Computed values

rhombohedral ZnSnBr6 [R3], isolated sheet, 1-layer by PBE+D3(BJ) => calculated smallest direct gap 2.033 eV